DFT results

Compound, Symmetry, Theory, Plasma frequency [eV], Rms Fermi velocity [×10⁵ m/s], Resistivity times mean free path [×10⁻¹⁶ Ω m²], Lowest plasma frequency [eV], Highest plasma frequency [eV], Resistivity times mean free path along best axis [×10⁻¹⁶ Ω m²]
orthorhombic Ga6V6Zr, Immm, r²SCAN, 2.63, 2.81, 21.5, 2.16, 3.04, 16.2